crystal & space group & observed & theory & formation energy [eV/atom] \\
\hline
zinc blende AlP & - & formation enthalpy -166.5 kJ/mol, or -0.8628 eV/atom (single crystal, 298 K) & GGA-PBEsol & -0.58 \\
ZnSnS & P2$_1$ & - & r2SCAN+rVV10 & -0.59 \\
Bi2S5 & P21 & - & r2SCAN+rVV10 & -0.30 \\
LaSi$_3$As$_5$ & P2$_1$ & - & r2SCAN+rVV10 & -0.45 \\
FeS & I-4m2 & FeS (phase not stated): formation enthalpy -102 kJ/mol (298 K) & r2SCAN meta-GGA & -0.50 \\
LuOsPd & P3 & - & r2SCAN meta-GGA & -0.47 \\
InSbTe$_3$ & P2$_1$/m & - & r2SCAN+rVV10 & -0.26 \\
Bi2FeO5 & P1 & - & r2SCAN+U+rVV10 & -1.38 \\
AlOsO$_4$ & I4$_1$md & - & r2SCAN meta-GGA & -2.02 \\
Fe$_4$VSe$_5$ & P2$_1$/m & - & r2SCAN+rVV10 & -0.47 \\
beta-Ga2Se3 & Cc & Ga2Se3 (phase not stated): formation enthalpy -406 kJ/mol & r2SCANh & -0.74 \\
CuTiO2 & Pmma & - & r2SCAN+U & -2.37 \\